Computed values

At the PET-OMat-S (machine-learned potential) level, HfTi7B4N4 in Cm shows a K0 of 219 GPa.
At the PET-OMat-S (machine-learned potential) level, Al2Co3Ru in Cm, monoclinic shows a K0 of 165 GPa.
At the PET-OMat-S (machine-learned potential) level, Sc2In2GaN5 in R3m shows a K0 of 175 GPa.
At the SevenNet-0 (machine-learned potential) level, Ba2O9SrTiZr2 in P-3m1, trigonal shows a K0 of 156 GPa.
At the PBEsol level, Au5FePdPt in Pmm2, orthorhombic (remark: not the ground state) shows a K0 of 188 GPa.
At the BEEF-vdW level, CdGeBr4 in C2/m shows a K0 of 14 GPa.
At the r2SCAN level, Na3SSe3V in R3m, rhombohedral shows a K0 of 9 GPa.
According to PBEsol, Au4Cd3Nb in P4/mmm, tetragonal has a K0 of 133 GPa.
According to MACE-MPA-0 (machine-learned potential), LaSc3As4S4 in Pm has a K0 of 49 GPa.
According to PET-OMat-S (machine-learned potential), NiPd4Pt5 in P4/mmm, tetragonal has a K0 of 205 GPa.
According to PBEsol, Pt3Pd4 in R3 has a K0 of 241 GPa.
According to MACE-MPA-0 (machine-learned potential), BaFeMnP2 in I-4m2, tetragonal has a K0 of 86 GPa.
According to AM05, MoS3Sr in Pm-3m, cubic has a K0 of 97 GPa.
According to MACE-MPA-0 (machine-learned potential), CoFe4Pb2 in R-3m, rhombohedral has a K0 of 112 GPa.
At the PET-OMAD-S (machine-learned potential) level, Ag4Ga3Sr2Zn in P-4m2, tetragonal shows a K0 of 61 GPa.
According to HSE06, HKSe in P2_1/m, monoclinic (on the lattice of RbHSe) has a K0 of 6 GPa.